At the HSE06 on r2SCAN geometries level, a Zn atom (neighbours O at 1.91, 1.94, 1.98 and 2.15 Å; nearest metal Zn at 2.89 Å; 2.56 Å from the defect) at interstitial H (charge +1; as a hydroxyl; nearest metals Ga at 2.3 Å, Zn at 2.6 Å, Zn at 2.6 Å, Ga at 3.1 Å and Zn at 3.1 Å) in a-Ga-Zn-O (cation ratio Ga:Zn = 2:1) (remark: such values missed their lab check; a learned potential made the glass) shows a ⁶⁷Zn NMR quadrupolar coupling parameter C_Q of 29.9 MHz and an EFG asymmetry parameter η of 0.31.

At the LAK on r2SCAN geometries level, a Zn atom (bonded to 4 O at 1.99 to 2.06 Å) in amorphous mixed oxide of indium, gallium and zinc in the atomic proportions 2:1:3 (pristine structure from quench run 5) (remark: such values missed their lab check; a learned potential made the glass) shows a ⁶⁷Zn NMR quadrupolar coupling parameter C_Q of 5.2 MHz.

At the LAK on r2SCAN geometries level, a Zn atom (bonded to 4 O at 1.96 to 2.04 Å) (the higher in coupling of 2 such) in a-In-Zn-O (cation ratio In:Zn = 1:5) (pristine structure from quench run 3) (remark: such values missed their lab check; a learned potential made the glass) shows a ⁶⁷Zn NMR quadrupolar coupling parameter C_Q of 17.5 MHz.

At the HSE06 on r2SCAN geometries level, a Zn atom (bonded to 4 O; 3.50 Å from the defect) at an O vacancy holding two H (charge 0; as two H on metals; the missing O was bonded to 2 Ga and 1 Zn; nearest metals Ga at 1.8 Å, Ga at 1.9 Å, Zn at 2.4 Å, Zn at 2.6 Å and Ga at 3.4 Å) in amorphous Ga-Zn oxide (Ga:Zn = 1:1) (remark: such values missed their lab check; a learned potential made the glass; includes a lasting rearrangement of the glass) shows a ⁶⁷Zn NMR quadrupolar coupling parameter C_Q of 14.5 MHz.

According to HSE06 on r2SCAN geometries, a Zn atom (with a share of the trapped electrons; neighbours O at 2.04, 2.05 and 2.11 Å; nearest metal Zn at 2.58 Å; 1.67 Å from the defect) at an O vacancy (charge 0; the missing O was bonded to 3 Zn; nearest metals Zn at 1.6 Å, Zn at 1.7 Å, Zn at 2.1 Å, Zn at 3.0 Å and Zn at 3.0 Å) in amorphous mixed oxide of indium, gallium and zinc in the atomic proportions 1:1:4 (remark: such values missed their lab check; a learned potential made the glass) has a ⁶⁷Zn NMR quadrupolar coupling parameter C_Q of -11.0 MHz and an EFG asymmetry parameter η of 0.30.

At the DFT (r2SCAN) level, a Zn atom (bonded to 3 O and 1 H; to 4 O without the defect; 1.74 Å from the defect) at an O vacancy holding two H (charge +2; as one H on metal and a hydroxyl; the missing O was bonded to 4 Zn; nearest metals Zn at 1.9 Å, Zn at 2.0 Å, Zn at 2.4 Å, Zn at 2.7 Å and Zn at 3.5 Å) in a-Ga-Zn-O (cation ratio Ga:Zn = 1:5) (remark: such values missed their lab check; a learned potential made the glass) shows a ⁶⁷Zn NMR quadrupolar coupling parameter C_Q of 21.8 MHz and an EFG asymmetry parameter η of 0.64.

According to r2SCAN with semicore states, a Zn atom (bonded to 4 O at 1.95 to 2.01 Å) in amorphous In-Ga-Zn oxide (In:Ga:Zn = 1:3:6) (defect-free, quenched sample 6) (remark: such values missed their lab check; a learned potential made the glass) has a ⁶⁷Zn NMR quadrupolar coupling parameter C_Q of -10.1 MHz.

According to DFT (r2SCAN), a Zn atom (bonded to 4 O; to 5 O without the defect; 3.98 Å from the defect) at an O vacancy holding two H (charge 0; as two H on metals; the missing O was bonded to 1 Ga and 3 Zn; nearest metals Zn at 2.0 Å, Ga at 2.2 Å, Zn at 2.3 Å, Zn at 2.3 Å and Ga at 3.3 Å) in a-Ga-Zn-O (cation ratio Ga:Zn = 1:2) (remark: such values missed their lab check; a learned potential made the glass) has a ⁶⁷Zn NMR quadrupolar coupling parameter C_Q of 18.6 MHz and an EFG asymmetry parameter η of 0.50.

At the DFT (r2SCAN) level, a Zn atom (neighbours O at 1.84, 1.85 and 1.98 Å; nearest metal In at 3.07 Å; 3.83 Å from the defect) at an O vacancy (charge +2; the missing O was bonded to 1 In and 2 Ga; nearest metals Ga at 2.1 Å, In at 2.1 Å, Ga at 2.6 Å, Ga at 3.0 Å and In at 3.5 Å) in amorphous mixed oxide of indium, gallium and zinc in the atomic proportions 1:4:1 (remark: such values missed their lab check; a learned potential made the glass) shows a ⁶⁷Zn NMR quadrupolar coupling parameter C_Q of 46.9 MHz and an EFG asymmetry parameter η of 0.72.

According to DFT (r2SCAN), a Zn atom (bonded to 5 O; to 4 O without the defect; 3.95 Å from the defect) at an O vacancy holding two H (charge 0; as two H on metals; the missing O was bonded to 1 In and 3 Zn; nearest metals In at 2.0 Å, Zn at 2.1 Å, Zn at 2.1 Å, Zn at 2.3 Å and In at 3.3 Å) in a-In-Zn-O (cation ratio In:Zn = 1:3) (remark: such values missed their lab check; a learned potential made the glass) has a ⁶⁷Zn NMR quadrupolar coupling parameter C_Q of -21.7 MHz and an EFG asymmetry parameter η of 0.74.

According to r2SCAN with semicore states, a Zn atom (bonded to 4 O at 2.03 to 2.06 Å) in a-In-Zn-O (cation ratio In:Zn = 1:2) (pristine structure from quench run 7) (remark: such values missed their lab check; a learned potential made the glass) has a ⁶⁷Zn NMR quadrupolar coupling parameter C_Q of 33.4 MHz.

According to LAK on r2SCAN geometries, a Zn atom (bonded to 5 O at 1.96 to 2.19 Å) in amorphous In-Zn oxide (In:Zn = 2:1) (defect-free, quenched sample 4) (remark: such values missed their lab check; a learned potential made the glass) has a ⁶⁷Zn NMR quadrupolar coupling parameter C_Q of -18.6 MHz.

At the HSE06 on r2SCAN geometries level, a Zn atom (bonded to 4 O; 2.60 Å from the defect) at an O vacancy (charge +2; the missing O was bonded to 4 Zn; nearest metals Zn at 2.2 Å, Zn at 2.5 Å, Zn at 2.6 Å, Ga at 3.3 Å and Ga at 3.6 Å) in amorphous In-Ga-Zn oxide (In:Ga:Zn = 1:1:2) (remark: such values missed their lab check; a learned potential made the glass) shows a ⁶⁷Zn NMR quadrupolar coupling parameter C_Q of 28.3 MHz.

According to HSE06 on r2SCAN geometries, a Zn atom (bonded to 4 O; 3.62 Å from the defect) at an O vacancy holding two H (charge 0; as two H on metals; the missing O was bonded to 2 Ga and 2 Zn; nearest metals Zn at 1.9 Å, Ga at 2.0 Å, Ga at 2.1 Å, Zn at 2.4 Å and Zn at 3.4 Å) in amorphous mixed oxide of indium, gallium and zinc in the atomic proportions 1:3:2 (remark: such values missed their lab check; a learned potential made the glass) has a ⁶⁷Zn NMR quadrupolar coupling parameter C_Q of 25.0 MHz.

According to LAK on r2SCAN geometries, a Zn atom (bonded to 4 O; 3.05 Å from the defect) at an O vacancy with one H 4.0 Å away (charge -1; as H on metal; the missing O was bonded to 2 In and 2 Zn; the metals nearest to the vacant site are In at 1.3 Å, In at 1.7 Å, In at 2.8 Å, Zn at 3.8 Å and Ga at 3.8 Å) in amorphous mixed oxide of indium, gallium and zinc in the atomic proportions 3:1:2 (remark: such values missed their lab check; a learned potential made the glass; metals trap two of the electrons, and in HSE06 such forms are almost never as stable as charge +1) has a ⁶⁷Zn NMR quadrupolar coupling parameter C_Q of 16.2 MHz.

At the DFT (r2SCAN) level, a Zn atom (with a share of the trapped electrons; neighbours O at 1.97, 1.97 and 2.03 Å; nearest metal Zn at 2.77 Å; 1.75 Å from the defect) at an O vacancy with one H 2.3 Å away (charge -1; as H on metal; the missing O was bonded to 1 In and 3 Zn; the metals nearest to the vacant site are In at 1.5 Å, Zn at 1.7 Å, Zn at 1.9 Å, Zn at 2.4 Å and Zn at 3.4 Å) in a-In-Zn-O (cation ratio In:Zn = 1:1) (remark: such values missed their lab check; a learned potential made the glass; it may ionize in a larger cell; metals trap two of the electrons, and in HSE06 such forms are almost never as stable as charge +1) shows a ⁶⁷Zn NMR quadrupolar coupling parameter C_Q of -14.8 MHz and an EFG asymmetry parameter η of 0.28.